Computed values

formula & symmetry & case & theory & remark & result \\
\hline
Co3Pt2Ni3 & Pmmm & - & OFR2 & - & net spin moment 1.07 Bohr magnetons per atom \\
CaCdV2O7 & C2 & - & GGA-PBEsol & - & Voigt–Reuss–Hill shear modulus 28.38 GPa; isotropic Young's modulus in the Voigt–Reuss–Hill (VRH) scheme 76.56 GPa; highest Γ-point phonon frequency of the simulation cell 916.8 1/cm; mixing enthalpy with respect to C2/m Ca2V2O7 and C2/m Cd2V2O7 2.364 meV per atom; isotropic Poisson ratio (VRH) 0.349; isotropic aggregate V_P 5.613 km/s \\
ordered ScPt2Si0.5Ge0.5 & Amm2 & - & r²SCAN & - & Ge–neighbour distance averaged over the 9 closest atoms 2.641 Å \\
ScAgP2Se6 & P-31c & sheet, 2 layers & HISS & - & computed E_gap 3.03 eV \\
NiGaAlO4 & Imma & neutral gallium on the nickel site (GaNi), 28-atom cell & LDA & not the ground state & total magnetic moment per cell 5.042 Bohr magnetons; maximum spin magnetic moment on a single atom 1.375 Bohr magnetons \\
Rh3GeBi2 & Cmc21 & - & LDA & doubtful: it includes the strain energy of another functional's geometry & ΔH_f -0.30 eV per atom \\
CuAg3Hg2Sn2S4Se4 & P1 & - & PET-OMAD-S (machine-learned potential) & - & polycrystalline transverse sound velocity 1.534 km/s; Debye temperature (elastic) 177.1 K \\
Cu3SbSe4 & I-42m & tantalum at the copper position (TaCu) (site 2 of 2), 1 in 12 & HSE & - & near-Fermi-level density of states (DOS, window half-width ≈ 0.4 eV) 0.246 states/eV per atom \\
ordered NiZr0.625Ti0.375 & I4/mmm & - & r²SCAN & - & atomic volume 15.2 Å^3/atom \\
ZrZn3(0001) & P63/mmc & 10.8 Å film & GGA-PBEsol & - & near-Fermi-level density of states (DOS, window half-width ≈ 0.2 eV) 0.678 states/eV per atom \\
CrVP2O8F2 & P-1 & neutral oxygen monovacancy (v_O) (site 1 of 4), 28-atom cell, from the pure elements & GGA-PBEsol & - & formation energy E_f 3.29 eV \\
Hf2FePdCu2Al2 & Pmm2 & - & r²SCAN & - & a 4.376 Å; cell parameter along the b axis 4.378 Å; unit-cell edge length c 6.270 Å \\
K2NaNbSe4 & I-42m & (100) surface, 12.0 Å film & LDA & - & E_vac − E_VBM 5.77 eV \\
ordered Si0.5Sn0.5(10-10) & P-3m1 & 3.7 Å film, hydrogen-capped & HSE & - & E_vac − E_VBM 5.28 eV \\
orthorhombic cesium permanganate(001) & Pnma & 11.9 Å film & r2SCAN+rVV10 & - & CBM depth below vacuum 5.08 eV \\
H2V2O5(100) & C2/m & 6.0 Å film & PBEsol+SOC & doubtful: it includes the strain energy of another functional's geometry & surface energy per unit area 0.50 J/m2 \\